First-principles data

- La4Ga2SiGe5 (space group C2): DFT-PBEsol calculated E_g 0.00 eV
- Sc5Co4Ni (space group P4/mmm): DFT-PBEsol magnetic moment 0.04 Bohr magnetons per atom
- ordered Sc0.5In0.5N (space group P4/nmm), +0.75% equibiaxial strain in (001): DFT-PBEsol average volume per atom 11.9 A^3/atom
- KRb3Pt2H4 (space group P-4m2), -0.8% uniaxial strain along [100]: r2SCAN+D3(BJ) average high-frequency dielectric constant 3.224, directionally averaged long-wavelength refractive index 1.796